Calculated properties

Pt$_{2}$CdB (space group P$\bar{3}$m1) / HSE06 / density of states within about 0.2 eV of the Fermi level: 0.202 states/eV per atom / mean Fermi velocity: 7.545 10⁵ m/s
ordered Ba$_{0.5}$Ca$_{0.5}$ (space group Fd$\bar{3}$m) / HSE06 (remark: doubtful) / density of states within about 0.2 eV of the Fermi level: 1.047 states/eV per atom / mean Fermi velocity: 2.258 10⁵ m/s
Pt5Au (space group P4/mmm), at 15 GPa / r2SCAN / density of states within about 0.2 eV of the Fermi level: 1.337 states/eV per atom
YPd$_{2}$Al$_{3}$ (space group P6/mmm) / TPSS / density of states within about 0.2 eV of the Fermi level: 0.423 states/eV per atom
AgZr$_{6}$Al (space group P4/mmm) / r2SCAN / density of states within about 0.2 eV of the Fermi level: 0.920 states/eV per atom
SrCr$_{2}$C$_{2}$ (space group I4/mmm), -0.5% biaxial strain parallel to (001) / r2SCAN+rVV10 / density of states within about 0.2 eV of the Fermi level: 0.548 states/eV per atom / spin polarisation near the Fermi level: 31.16 % / largest spin moment on one atom: 1.711 μB
Nb3Se2Te4 (space group P3m1), at 4 GPa / LDA / density of states within about 0.2 eV of the Fermi level: 0.932 states/eV per atom
ZrAuZnSn (space group Pmmm) / r2SCAN / density of states within about 0.2 eV of the Fermi level: 0.334 states/eV per atom / mean Fermi velocity: 6.591 10⁵ m/s / Drude plasma energy (mean over directions): 4.777 eV / resistivity times mean free path, ρλ (mean over directions): 16.56 10⁻¹⁶ Ω m²
Zr$_{4}$CN$_{3}$ (space group R$\bar{3}$m), at 3 GPa / PBEsol / density of states within about 0.2 eV of the Fermi level: 0.296 states/eV per atom
ZrRhPtAu (space group Pmmm) / PBEsol / density of states within about 0.2 eV of the Fermi level: 0.113 states/eV per atom / shear modulus (Hill average): 104.8 GPa / Young's modulus (Hill average): 272.1 GPa / Poisson's ratio (Hill average): 0.298 / longitudinal speed of sound in a polycrystal: 4.898 km/s / transverse speed of sound in a polycrystal: 2.629 km/s
Ta$_{3}$W$_{2}$Ru (space group P4/mmm) / r2SCAN / density of states within about 0.2 eV of the Fermi level: 0.484 states/eV per atom
WGa (space group Cmcm) / LDA / density of states within about 0.2 eV of the Fermi level: 0.660 states/eV per atom / mean Fermi velocity: 4.345 10⁵ m/s